First-principles data

We ran harmonic transition-state theory on rev-vdW-DF2 on the reaction SiH3CH3* → SiH2CH3* + H* on Ni/Si-terminated NiSi(111) precovered with 1.9 (Cp) per nm² (1.54 nm² cell) (remark: this method missed its lab check on clean surfaces' barriers; an adsorbed state may be short-lived) and found that its 200 °C forward rate constant, log10(k/s⁻¹) is 9.2, its 300 °C forward rate constant, log10(k/s⁻¹) is 9.4 and its 400 °C forward rate constant, log10(k/s⁻¹) is 9.6.

When the reaction Ir(cod)(Cp)* + H* → Ir(cod)* + CpH* on Ir(100) (cod: 1,5-cyclooctadiene) is calculated with harmonic transition-state theory on optB88-vdW//rev-vdW-DF2 (remark: the same calculation in rev-vdW-DF2 missed its lab check on barriers; the path may rise further; only an estimate, as no saddle converged), the log10(k_f/s⁻¹) at 200 °C, per site at unit coverages is 8.1, the log10(k_f/s⁻¹) at 300 °C, per site at unit coverages is 8.8, the log10(k_f/s⁻¹) at 400 °C, per site at unit coverages is 9.3 and the common logarithm of the rate constant of the back reaction in s⁻¹ per site, at 300 °C and unit coverages is -18.1.

When the reaction H2O* → OH* + H* on Ru(0001) precovered with 1.3 cod per nm² (1.59 nm² cell, cod: 1,5-cyclooctadiene) is calculated with harmonic transition-state theory on rev-vdW-DF2 (remark: this method missed its lab check on clean surfaces' barriers), the 200 °C forward rate constant, log10(k/s⁻¹) is 7.6, the 300 °C forward rate constant, log10(k/s⁻¹) is 8.4, the 400 °C forward rate constant, log10(k/s⁻¹) is 9.1 and the common logarithm of the rate constant of the back reaction in s⁻¹ per site, at 300 °C and unit coverages is 4.1.

When the reaction Rh(MeCp)* → Rh(cyclo[C(CH2)CHCHCHCH])* + H* on Rh(100) is calculated with harmonic transition-state theory on optB88-vdW//rev-vdW-DF2 (remark: the same calculation in rev-vdW-DF2 missed its lab check on barriers; a ligand is bound by another atom than usual; an adsorbate's ring lies on the surface, and has nearly left its metal; the barrier may be too low, as DFT didn't follow the whole path), the 200 °C forward rate constant, log10(k/s⁻¹) is 8.4, the 300 °C forward rate constant, log10(k/s⁻¹) is 9.2 and the 400 °C forward rate constant, log10(k/s⁻¹) is 9.8.

We ran harmonic transition-state theory on RPBE//rev-vdW-DF2 on SiHCl3* dissociation to SiHCl2* + Cl* on the Ru/Si termination of CsCl-type RuSi(110), Cl-precovered at 7.2 nm⁻² (supercell area of 0.97 nm²) (remark: the surface itself rearranges; the layer rearranges into a higher form than its reference, and a lower one may exist; DFT didn't follow the whole path; the reactant is unbound in this method, so this means little) and found that its 200 °C forward rate constant, log10(k/s⁻¹) is -17.6, its 300 °C forward rate constant, log10(k/s⁻¹) is -12.5 and its 400 °C forward rate constant, log10(k/s⁻¹) is -9.0.

When Ni(tmeda)Cl2* + Al(CH3)2* → Ni(tmeda)Cl* + Al(CH3)2Cl* on the Al-terminated Ni2Al3(10-11) surface (tmeda: tetramethylethylenediamine) is calculated with harmonic transition-state theory on RPBE//rev-vdW-DF2 (remark: a lower path, on which other bonds change too, may exist; a much lower path may exist), the log10(k_f/s⁻¹) at 200 °C, per site at unit coverages is 0.0, the log10(k_f/s⁻¹) at 300 °C, per site at unit coverages is 2.3, the log10(k_f/s⁻¹) at 400 °C, per site at unit coverages is 3.9 and the common logarithm of the rate constant of the back reaction in s⁻¹ per site, at 300 °C and unit coverages is -3.5.

When N2H4(a) → NH2NH(a) + H(a) on the Mo(110) surface with a preadsorbed chlorine density of 5.3 atoms/nm² (supercell area of 1.12 nm²) is calculated with harmonic transition-state theory on RPBE//rev-vdW-DF2 (remark: the layer rearranges into a higher form than its reference, and a lower one may exist), the 200 °C forward rate constant, log10(k/s⁻¹) is 6.9, the 300 °C forward rate constant, log10(k/s⁻¹) is 8.0, the 400 °C forward rate constant, log10(k/s⁻¹) is 8.8 and the common logarithm of the rate constant of the back reaction in s⁻¹ per site, at 300 °C and unit coverages is 0.0.

When the reaction Al(Me-amd)Cl* → AlCl* + Me-amd* on Al/Ru-terminated RuAl(110) (Me-amd: N,N'-dimethylacetamidinate) is calculated with harmonic transition-state theory on rev-vdW-DF2 (remark: this method missed its lab check on barriers), the 200 °C forward rate constant, log10(k/s⁻¹) is 10.1, the 300 °C forward rate constant, log10(k/s⁻¹) is 10.3, the 400 °C forward rate constant, log10(k/s⁻¹) is 10.4 and the common logarithm of the rate constant of the back reaction in s⁻¹ per site, at 300 °C and unit coverages is 11.1.

When the reaction HfCp(NH)Cl3* → HfCp(NH)Cl2* + Cl* on Hf/N-terminated HfN(100) is calculated with harmonic transition-state theory on rev-vdW-DF2 (remark: this method missed its lab check on barriers; the saddle has no imaginary mode on a rigid slab), the 200 °C forward rate constant, log10(k/s⁻¹) is 6.4, the 300 °C forward rate constant, log10(k/s⁻¹) is 7.5, the 400 °C forward rate constant, log10(k/s⁻¹) is 8.3 and the common logarithm of the rate constant of the back reaction in s⁻¹ per site, at 300 °C and unit coverages is 7.4.

When the reaction cyclo[C(CH3)CH(Si)CHCHCH]* → (MeCp)* + Si* on Sc/Si-terminated ScSi(010) (axes c < a < b) is calculated with harmonic transition-state theory on rev-vdW-DF2 (remark: this method missed its lab check on barriers; no saddle, as the path falls straight to the products), the 200 °C forward rate constant, log10(k/s⁻¹) is 11.6, the 300 °C forward rate constant, log10(k/s⁻¹) is 11.7, the 400 °C forward rate constant, log10(k/s⁻¹) is 11.8 and the common logarithm of the rate constant of the back reaction in s⁻¹ per site, at 300 °C and unit coverages is -0.6.

We ran harmonic transition-state theory on optB88-vdW//rev-vdW-DF2 on the reaction TiCp2* + H* → Ti(Cp)* + CpH* on Si-terminated C49-TiSi2(021) (axes a < c < b) (remark: the same calculation in rev-vdW-DF2 missed its lab check on barriers; the surface itself rearranges; the saddle is only one stage's, and another may be higher; DFT didn't follow the whole path) and found that its log10(k_f/s⁻¹) at 200 °C, per site at unit coverages is 1.6, its log10(k_f/s⁻¹) at 300 °C, per site at unit coverages is 3.5 and its log10(k_f/s⁻¹) at 400 °C, per site at unit coverages is 4.9.

We ran harmonic transition-state theory on optB88-vdW//rev-vdW-DF2 on the reaction Al(N(CH3)2)2* → Al(N(CH3)2)* + N(CH3)2* on Al/Cu-terminated η2-CuAl(001) (axes b < c < a) (remark: the same calculation in rev-vdW-DF2 missed its lab check on barriers; the barrier may be too low, as DFT didn't follow the whole path) and found that its 200 °C forward rate constant, log10(k/s⁻¹) is 0.9, its 300 °C forward rate constant, log10(k/s⁻¹) is 3.1, its 400 °C forward rate constant, log10(k/s⁻¹) is 4.7 and its common logarithm of the rate constant of the back reaction in s⁻¹ per site, at 300 °C and unit coverages is 6.0.

We ran harmonic transition-state theory on RPBE//rev-vdW-DF2 on the elementary step *SiHBr3 → *SiHBr2 + *Br on tetragonal-phase MoSi2(110) with mixed Mo/Si termination (remark: it probably has a faster way to split; the saddle is mainly another motion than the bond's breaking; further bonds break past the saddle) and found that its 200 °C forward rate constant, log10(k/s⁻¹) is 9.6, its 300 °C forward rate constant, log10(k/s⁻¹) is 10.2, its 400 °C forward rate constant, log10(k/s⁻¹) is 10.6, its common logarithm of the rate constant of the back reaction in s⁻¹ per site, at 300 °C and unit coverages is 6.1 and its reactive sticking coefficient at 300 °C (log10) is -0.1.

We ran harmonic transition-state theory on r²SCAN+rVV10//rev-vdW-DF2 on P(CH3)2* → PCH3* + CH3* on the Al/Cu-terminated θ-CuAl2(101) surface (remark: the same calculation in rev-vdW-DF2 missed its lab check on barriers; the surface itself rearranges) and found that its 200 °C forward rate constant, log10(k/s⁻¹) is -4.7, its 300 °C forward rate constant, log10(k/s⁻¹) is -1.7, its 400 °C forward rate constant, log10(k/s⁻¹) is 0.4 and its common logarithm of the rate constant of the back reaction in s⁻¹ per site, at 300 °C and unit coverages is -2.8.

When TaI5* → TaI4* + I* over Si-terminated TaSi2(10-12) in the presence of 6.5 CH3 per nm² (supercell area of 1.53 nm²) is calculated with harmonic transition-state theory on RPBE//rev-vdW-DF2 (remark: the surface itself rearranges; an adsorbed state may be short-lived; may be too fast, as any rise to the separated fragments isn't counted; the reactant is unbound in this method, so this means little), the 200 °C forward rate constant, log10(k/s⁻¹) is 9.2, the 300 °C forward rate constant, log10(k/s⁻¹) is 9.8 and the 400 °C forward rate constant, log10(k/s⁻¹) is 10.2.